Computed values

r2SCAN predicts that YNiP in I41md has a spectral bandwidth of optical hyperbolicity of 0.00 eV, a CIELAB chroma C*ab of 15, a color coordinate L* of 71, a CIELAB red–green component of 0.00, a b* color value (+ yellow, − blue) of 15 and a plasma energy (minimum over polarisation directions) of 3.18 eV.
r2SCAN gives LuNiIn4 in Cmcm a spectral bandwidth of optical hyperbolicity of 0.00 eV, a CIELAB chroma C*ab of 2, a color coordinate L* of 84, a CIELAB red–green component of 1, a b* color value (+ yellow, − blue) of 1 and a plasma energy (minimum over polarisation directions) of 3.25 eV.
r2SCAN gives CaPtSn in No. 216 a spectral bandwidth of optical hyperbolicity of 0.00 eV, a CIELAB chroma C*ab of 22, a color coordinate L* of 64, a CIELAB red–green component of 22, a b* color value (+ yellow, − blue) of -3 and a plasma energy (minimum over polarisation directions) of 5.18 eV.
r2SCAN predicts that niobium arsenide in No. 109 has a spectral bandwidth of optical hyperbolicity of 0.00 eV, a CIELAB chroma C*ab of 3, a color coordinate L* of 75, a CIELAB red–green component of 2, a b* color value (+ yellow, − blue) of 3 and a fraction of incident solar radiation absorbed by a flat surface of 49 %.
r2SCAN predicts that NiAs-type CoSb in P63/mmc has a spectral bandwidth of optical hyperbolicity of 0.00 eV, a CIELAB chroma C*ab of 8, a color coordinate L* of 68, a CIELAB red–green component of 7, a b* color value (+ yellow, − blue) of 3 and a plasma energy (minimum over polarisation directions) of 4.67 eV.
r2SCAN gives BaPd₂P₂ in No. 123 a spectral bandwidth of optical hyperbolicity of 0.00 eV, a CIELAB chroma C*ab of 1, a color coordinate L* of 63, a CIELAB red–green component of 0.00, a b* color value (+ yellow, − blue) of -1 and a plasma energy (minimum over polarisation directions) of 3.46 eV.
r2SCAN+rVV10 gives ordered Ba₀.₅Sr₀.₅Bi₃ in No. 225 a spectral bandwidth of optical hyperbolicity of 0.00 eV, a CIELAB chroma C*ab of 4, a color coordinate L* of 89, a CIELAB red–green component of 1, a b* color value (+ yellow, − blue) of 4 and a plasma energy (minimum over polarisation directions) of 6.40 eV.
r2SCAN+rVV10 predicts that IST in No. 164 has a spectral bandwidth of optical hyperbolicity of 0.00 eV, a CIELAB chroma C*ab of 6, a color coordinate L* of 80, a CIELAB red–green component of -6, a b* color value (+ yellow, − blue) of -2 and a plasma energy (minimum over polarisation directions) of 5.67 eV.